Calculated properties

| crystal | symmetry | system | method | remark | result | measured |
|---|---|---|---|---|---|---|
| CdSe | R-3m | same cell size and shape as CdTe | rev-vdW-DF2 | - | hole eff. mass (directional harmonic avg.) 0.981 m0; arithmetic mean of the Voigt and Reuss shear moduli 4.95 GPa; Young's modulus (Voigt–Reuss–Hill average) 11.64 GPa; stiffness matrix element C11 40.25 GPa; stiffness matrix element C12 12.05 GPa | unstrained CdSe (P63mc): hole mass 0.6 m_e (density-of-states), shear modulus 15.3 GPa, Young's modulus 42 GPa |
| Ni4Zn5 | I4/mmm | - | PET-OMat-S (machine-learned potential) | - | enthalpy of formation -0.17 eV per atom | - |
| HfTi2Ga4 | Immm | - | HSE06 hybrid DFT | - | enthalpy of formation -0.45 eV per atom | - |
| Si2C3 | Imm2 | - | rev-vdW-DF2 | - | DOS within ~0.2 eV of EF 0.145 states/eV per atom | - |
| LaTiTaO6 | P-31c | - | HSE06+BSE | doubtful | EB of the lowest-lying direct exciton 0.829 eV; energy of the first bright exciton 4.463 eV; index of refraction at 589 nm (excitons included) 2.237 | - |
| Ga2AlAs2Sb | P3m1 | - | DFT-LDA | - | V/N 24.1 Å3/atom | - |
| C7H13Cl2N | P2_12_12_1 | under 0.5 GPa | HISS | - | calculated band gap 7.20 eV | - |
| Co2Al3Ni3 | Pm | - | r2SCAN meta-GGA | - | net magnetic moment μ 0.37 μB/atom | - |
| MgZnInAl2 | I4mm | - | HSEsol | - | DOS within ~0.2 eV of EF 0.223 states/eV per atom | - |
| Ta5VCo10 | Immm | +1.5% biaxial strain in the (001) plane | GGA-PBEsol | - | longest V–neighbour distance in the first coordination sphere 2.533 angstrom; strain perpendicular to the (001) plane -1.607 % | - |
| RuCo3Ag | R3m | under 4 GPa | DFT-LDA | - | DOS within ~0.2 eV of EF 1.248 states/eV per atom; spin polarisation near the Fermi level -33.43 %; largest single-site spin moment (m_max) 1.646 μ_B | - |
| La2CuP2O | C2/m | -1% equibiaxial strain in (001) | GGA-PBEsol | - | DOS within ~0.4 eV of EF 0.143 states/eV per atom; strain energy 2.761 meV/atom; half-trace of the in-plane stress tensor (compression negative) -2.156 GPa | - |
| In4NSb3 | R3m | under 4.5 GPa | HSE06 hybrid DFT | - | DOS within ~0.2 eV of EF 0.126 states/eV per atom | - |
| KInS | Cmcm | - | MVS | - | calculated band gap 0.83 eV | - |
| C2H6Hg2O6Se2 | C2/c | under 6 GPa | r2SCAN+D4 | - | calculated band gap 2.40 eV | - |
| LaRuPb | P4/nmm | - | PET-MAD-S 1.6 (machine-learned potential) | - | V/N 25.9 Å3/atom | - |